DFT results

With PBE0-D3(BJ)//ωB97X-D3(BJ), we obtain for the dissociation of SnOCl into SnO and Cl in the gas phase (remark: not checked against measurements) a D_0 of 2.10 eV.

With r²SCAN-D4//ωB97X-D3(BJ), we obtain for the gas-phase dissociation Si(NHtBu) → Si + NHtBu (remark: not checked against measurements) a D_0 of 4.08 eV.

With B2GP-PLYP-D3(BJ)//ωB97X-D3(BJ), we obtain for the gas-phase dissociation Rh(allyl)(CO)2 → Rh(allyl)(CO) + CO (remark: not checked against measurements) a D_0 of 2.04 eV.

Calculations on the dissociation of TaCl5(CO) into TaCl4(CO) and Cl in the gas phase with ωB97M-V//ωB97X-D3(BJ) (remark: not checked against measurements) yield a D_0 of 3.42 eV.

Calculations on the dissociation of RhBr(CO)2 into Rh(CO)2 and Br in the gas phase with r²SCAN-D4//ωB97X-D3(BJ) (remark: not checked against measurements) yield a D_0 of 3.34 eV.

With r²SCAN-D4//ωB97X-D3(BJ), we obtain for the dissociation of ZrO2 into ZrO and O in the gas phase (remark: not checked against measurements; a ground state's spin is unsure) a D_0 of 6.63 eV.

Calculations on the gas-phase dissociation SnMeF3 → SnMeF2 + F with PBE0-D3(BJ)//ωB97X-D3(BJ) (remark: not checked against measurements) yield a D_0 of 4.71 eV.

Calculations on C2F5I → CF2I + CF3 (gas phase) (parent molecule: pentafluoroiodoethane) with r²SCAN-D4//ωB97X-D3(BJ) (remark: not checked against measurements) yield a D_0 of 3.50 eV.

Calculations on CoCl2(AsH3) → CoCl2 + AsH3 (gas phase) with ωB97M-V//ωB97X-D3(BJ) (remark: not checked against measurements) yield a D_0 of 0.49 eV.

Calculations on the dissociation of SnH2(NH2) into SnH(NH2) and H in the gas phase with B2GP-PLYP-D3(BJ)//ωB97X-D3(BJ) (remark: not checked against measurements) yield a D_0 of 1.36 eV.

Calculations on the dissociation of As(O)H2 into AsH2 and O in the gas phase with ωB97M-V//ωB97X-D3(BJ) (remark: not checked against measurements) yield a D_0 of 3.26 eV.

With CCSD(T)//ωB97X-D3(BJ), we obtain for the dissociation of GeF2(NH2)2 into GeF(NH2)2 and F in the gas phase (remark: not checked against measurements) a D_0 of 5.69 eV.

Calculations on the gas-phase dissociation BCl3(NMe3) → BCl3 + NMe3 with PBE0-D3(BJ)//ωB97X-D3(BJ) (remark: not checked against measurements) yield a D_0 of 1.29 eV.

With PBE0-D3(BJ)//ωB97X-D3(BJ), we obtain for the dissociation of TiClBr3 into TiBr3 and Cl in the gas phase (remark: not checked against measurements) a D_0 of 3.80 eV.

Calculations on the gas-phase dissociation In(iPr)3 → In(iPr)2 + iPr with B2GP-PLYP-D3(BJ)//ωB97X-D3(BJ) (remark: not checked against measurements) yield a D_0 of 2.18 eV.

With B2GP-PLYP-D3(BJ)//ωB97X-D3(BJ), we obtain for the gas-phase dissociation BCl2(NMe2) → BCl(NMe2) + Cl (remark: not checked against measurements) a D_0 of 5.08 eV.

Calculations on the gas-phase dissociation Cu(acac)(CO) → Cu(CO) + acac (acac: acetylacetonato) with r²SCAN-D4//ωB97X-D3(BJ) (remark: not checked against measurements) yield a D_0 of 4.60 eV.

With PBE0-D3(BJ)//ωB97X-D3(BJ), we obtain for the gas-phase dissociation Ge(NMe2)2 → Ge(NMe2) + NMe2 (remark: not checked against measurements) a D_0 of 2.77 eV.

Calculations on ScCl3(PH3) → ScCl3 + PH3 (gas phase) with PBE0-D3(BJ)//ωB97X-D3(BJ) (remark: not checked against measurements) yield a D_0 of 0.94 eV.

With CCSD(T)//ωB97X-D3(BJ), we obtain for the dissociation of TiF2Cl into TiFCl and F in the gas phase (remark: not checked against measurements) a D_0 of 6.38 eV.

Calculations on the gas-phase dissociation GaMeI → GaMe + I with CCSD(T)//ωB97X-D3(BJ) (remark: not checked against measurements) yield a D_0 of 1.61 eV.

With r²SCAN-D4//ωB97X-D3(BJ), we obtain for the gas-phase dissociation RuI(CO)3 → RuI(CO)2 + CO (remark: not checked against measurements) a D_0 of 1.43 eV.

Calculations on the gas-phase dissociation BMeBr2 → BMeBr + Br with B2GP-PLYP-D3(BJ)//ωB97X-D3(BJ) (remark: not checked against measurements) yield a D_0 of 4.34 eV.

Calculations on the gas-phase dissociation InBr3(thf) → InBr2(thf) + Br (thf: tetrahydrofuran) with PBE0-D3(BJ)//ωB97X-D3(BJ) (remark: not checked against measurements) yield a D_0 of 3.39 eV.

Calculations on RuCl2(CO)4 → RuCl2(CO)3 + CO (gas phase) with r²SCAN-D4//ωB97X-D3(BJ) (remark: not checked against measurements) yield a D_0 of 1.17 eV.

With PBE0-D3(BJ)//ωB97X-D3(BJ), we obtain for the dissociation of GaHCl2 into GaCl2 and H in the gas phase (remark: not checked against measurements) a D_0 of 3.13 eV.

With r²SCAN-D4//ωB97X-D3(BJ), we obtain for the gas-phase dissociation Al(EtCp) → Al + EtCp (remark: not checked against measurements) a D_0 of 3.80 eV.

Calculations on the gas-phase dissociation SiMe2Et → SiMeEt + CH3 with CCSD(T)//ωB97X-D3(BJ) (remark: not checked against measurements) yield a D_0 of 2.64 eV.

With B2GP-PLYP-D3(BJ)//ωB97X-D3(BJ), we obtain for the gas-phase dissociation 4-FC6H4NH2 → C6H5FN (SMILES [NH]c1ccc(F)cc1) + H (parent molecule: 4-fluoroaniline) (remark: not checked against measurements; spin-contaminated) a D_0 of 3.94 eV.

Calculations on the gas-phase dissociation ZnMe(OH) → Zn(OH) + CH3 with CCSD(T)//ωB97X-D3(BJ) (remark: not checked against measurements) yield a D_0 of 3.33 eV.

With PBE0-D3(BJ)//ωB97X-D3(BJ), we obtain for the gas-phase dissociation Al(allyl)3 → Al(allyl)2 + allyl (remark: not checked against measurements) a D_0 of 2.53 eV.

With PBE0-D3(BJ)//ωB97X-D3(BJ), we obtain for the gas-phase dissociation 1-C6H12 → CH2CHCH2CH2CH2 + CH3 (parent molecule: 1-hexene) (remark: not checked against measurements) a D_0 of 3.67 eV.